First-principles data

Compound; Case; Functional; Remark; Thermochemical threshold energy at 0 K [eV]
dissociative (e,2e) reaction of gas-phase WCl2(NH2) leading to neutral WCl(NH2) and the Cl⁺ ion; -; r2SCAN-D4//ωB97X-D3(BJ); "not checked against measurements; a ground state's spin is unsure"; 17.70
gas-phase electron-impact dissociative ionization e + SiH2(OSiH3) → SiH(OSiH3)⁺ + H + 2e; -; PBE0-D3(BJ)//ωB97X-D3(BJ); not checked against measurements; 10.75
polar dissociation of [CuF]2(g) into CuF⁺ and CuF⁻ by electron impact; -; B2GP-PLYP-D3(BJ)//ωB97X-D3(BJ); "not checked against measurements; the double hybrid and the other functionals disagree"; 11.62
gas-phase dissociative electron attachment e⁻ + ZrCl3(acac) → ZrCl3 + acac⁻; acac: acetylacetonato; r2SCAN-D4//ωB97X-D3(BJ); not checked against measurements; 2.40
the gas-phase dissociative electron attachment e⁻ + GeClI3 → GeClI2 + I⁻; -; PBE0-D3(BJ)//ωB97X-D3(BJ); not checked against measurements; -0.62
gas-phase electron-impact dissociative ionization e + SiH3O → Si(O)H2⁺ + H + 2e; parent molecule: siloxy radical; PBE0-D3(BJ)//ωB97X-D3(BJ); not checked against measurements; 11.73
gas-phase dissociative electron attachment e⁻ + TaCl4(OiPr) → TaCl3(OiPr) + Cl⁻; -; B2GP-PLYP-D3(BJ)//ωB97X-D3(BJ); not checked against measurements; 0.53
Zr⁺ + Cl + 2e⁻ channel of gas-phase ZrCl electron ionization; -; ωB97M-V//ωB97X-D3(BJ); "not checked against measurements; a ground state's spin is unsure; an atom's spin-orbit lowering may be too small"; 11.20
Bi⁺ + H + 2e⁻ channel of gas-phase BiH electron ionization; -; B2GP-PLYP-D3(BJ)//ωB97X-D3(BJ); "not checked against measurements; an atom's spin-orbit lowering may be too small"; 9.35
dissociative ionization of gaseous GaCl2(OH2) to GaCl2⁺ + H2O + 2e⁻ by electron impact; -; r2SCAN-D4//ωB97X-D3(BJ); not checked against measurements; 8.90
gas-phase dissociative ionization e⁻ + CuCp(SMe2) → CuCp⁺ + Me2S + 2 e⁻; -; ωB97M-V//ωB97X-D3(BJ); not checked against measurements; 9.06
non-resonant production of the Si⁺/F⁻ ion pair by electron impact on gaseous SiF; -; r2SCAN-D4//ωB97X-D3(BJ); not checked against measurements; 11.05
the gas-phase dissociative electron attachment e⁻ + BCl → B⁻ + Cl; -; CCSD(T)//ωB97X-D3(BJ); not checked against measurements; 4.95
gas-phase dissociative electron attachment e⁻ + IrCp(C2Me2)(CO) → Ir(C2Me2)(CO)⁻ + Cp; C2Me2: 2-butyne; ωB97M-V//ωB97X-D3(BJ); not checked against measurements; 2.25
gas-phase dissociative ionization e⁻ + AlMe(CF3) → Al(CF3) + CH3⁺ + 2 e⁻; -; B2GP-PLYP-D3(BJ)//ωB97X-D3(BJ); not checked against measurements; 11.59
gas-phase formation of a rearranged SiH3O⁺ ion via e⁻ + SiF2(OSiH3) → SiF2 + SiH3O⁺ + 2e⁻; -; ωB97M-V//ωB97X-D3(BJ); not checked against measurements; 9.53